orthorhombic TiTa2NbB4 (Pmm2) was studied in r²SCAN, where its shear modulus equals 218 GPa, its Young's modulus equals 516 GPa, its Poisson ratio equals 0.19, its density equals 10.2 g/cm³, its hydrostatic bulk modulus equals 273 GPa and its universal anisotropy index equals 0.09.

tetragonal Li4TaO5 (I4/m) was studied in r²SCAN, where its shear modulus equals 66.1 GPa, its Young's modulus equals 160 GPa, its Poisson ratio equals 0.21, its density equals 5.31 g/cm³, its hydrostatic bulk modulus equals 85.1 GPa and its universal anisotropy index equals 0.83.

Ba5Hf2N6 (P-1) was studied in r²SCAN, where its shear modulus equals 28.1 GPa, its Young's modulus equals 73.3 GPa, its Poisson ratio equals 0.30, its density equals 6.68 g/cm³, its hydrostatic bulk modulus equals 61.9 GPa and its universal anisotropy index equals 0.53.

monoclinic LiHoO2 (P21/c) was studied in r²SCAN, where its shear modulus equals 52.7 GPa, its Young's modulus equals 138 GPa, its Poisson ratio equals 0.30, its density equals 6.67 g/cm³, its hydrostatic bulk modulus equals 109 GPa and its universal anisotropy index equals 0.66.